Calculated properties

Q: What does transition-state theory on HSE06-D3(BJ)//r2SCAN+rVV10 give for the reaction O-Ni(dmamp)* + H2O → O-Ni(OH)* + Hdmamp (co-reactant's ligand exchange; following O-H* + Ni(dmamp)2 → O-Ni(dmamp)* + Hdmamp; the grafted Ni is bonded to one O and one OH of the surface; dmamp = 1-dimethylamino-2-methyl-2-propoxo) on low-cristobalite SiO₂(101) with 4.9 single silanol groups per square nanometre (cell cross-section 1.63 nm² parallel to the surface) (remark: r2SCAN+rVV10 missed its lab check on barriers; a lower path may exist; a spin crossing wasn't calculated; its electronic state is in doubt; the products lie above the transition state; the reference surface isn't in its lowest form; the reference surface relaxed to a lower form)?
A: The log10 of the reaction rate per free site in s⁻¹ from the gas at 1 Torr and 100 °C is 0.0, the log10 of the reaction rate per free site in s⁻¹ from the gas at 1 Torr and 200 °C is 0.3, the log10 of the reaction rate per free site in s⁻¹ from the gas at 1 Torr and 300 °C is 0.5 and the log10 of the reaction rate per free site in s⁻¹ from the gas at 1 Torr and 400 °C is 0.7.